{"compound": "Mg2 Sb1 Sc1", "space_group": "P4/mmm", "method": "r2SCAN", "ρλ perpendicular to the c-axis [10⁻¹⁶ Ω m²]": 11.17, "c-axis resistivity scaling figure of merit (ρ_0λ) [10⁻¹⁶ Ω m²]": 13.49}
{"compound": "1T-zirconium ditelluride", "system": "ε = +3% along [11-20], all other strain components zero", "method": "HSE06+D3(BJ)", "density of states N(E) averaged over approximately E_F ± 0.2 eV [states/eV per atom]": 0.186, "average electron speed at the Fermi level [10⁵ m/s]": 4.751, "energy difference ΔE with respect to the unstrained lattice [meV atom⁻¹]": 6.458, "axial stress under uniaxial loading (tensile positive) [GPa]": 2.452}
{"compound": "Mg3 O7 Zn4", "space_group": "R3m", "system": "under biaxial strain of +3% in the (0001) plane", "method": "HSE06", "theoretical E_g (direct) [eV]": 2.917}
{"compound": "As1 Cs1 Zn1", "space_group": "C2/m", "method": "PBEsol", "wavenumber of the lowest-lying optical phonon at the Brillouin zone centre (negative if imaginary) [cm-1]": 33.41}
{"compound": "BaSe3", "space_group": "Pc", "method": "r2SCAN", "remark": "doubtful: it relaxed to a cell whose proportions differ from the given one's by over 8%", "compression modulus [GPa]": 25}
{"compound": "La3Ga2", "space_group": "I4/mmm", "system": "-3% biaxial strain in the (001) plane", "method": "r2SCAN", "wavenumber of the lowest-lying optical phonon at the Brillouin zone centre (negative if imaginary) [cm-1]": 41.73}
{"compound": "barium peroxide", "space_group": "C2/m", "method": "LDA", "theoretical energy band gap [eV]": 2.0}
{"compound": "Cu2Ga2Se3S", "space_group": "C2", "system": "at 1 GPa", "method": "HSE06", "lattice constant a [Å]": 12.20, "b [Å]": 5.563, "c-axis length [Å]": 5.538, "crystal density [g cm⁻³]": 5.289, "average nearest-neighbor distance [Å]": 2.341, "shortest bond length from S to its first coordination sphere [Å]": 2.293}
{"compound": "Ag3 Al5", "space_group": "Amm2", "method": "MACE-MPA-0 (machine-learned potential)", "compression modulus [GPa]": 79}
{"compound": "Pt2 Rh1 Zn4", "space_group": "I4/mmm", "method": "PBEsol", "Voigt–Reuss–Hill shear modulus [GPa]": 59.26, "VRH Young's modulus [GPa]": 158.7, "C11 [GPa]": 240.0, "C12 [GPa]": 106.3, "C13 [GPa]": 148.8, "C33 [GPa]": 190.0}
{"compound": "P8 S3 Se1", "space_group": "Cm", "method": "RPA@r2SCAN", "ΔE_f [eV atom⁻¹]": -0.1}
{"compound": "C4 V1 Zr3", "space_group": "Cmmm", "method": "HSE06", "remark": "without LO-TO splitting", "ω_max(Γ) [cm-1]": 758}
{"compound": "O6 Si1 Ti2", "space_group": "P-31m", "method": "MACE-MPA-0 (machine-learned potential)", "atomic volume [Å^3/atom]": 9}
{"compound": "Cu1 Hg1 Li1 S4 Sn1", "space_group": "I-4", "method": "HSE06", "ΔE_f [eV atom⁻¹]": -0.6}
{"compound": "titanium monotelluride", "space_group": "I41md", "system": "lattice fixed to that of HfTe", "method": "PBEsol", "remark": "without LO-TO splitting", "ω_max(Γ) [cm-1]": 209}
{"compound": "alpha-selenium dioxide", "method": "GW (G₀W₀@r2SCAN)", "theoretical E_g (direct) [eV]": 5.833}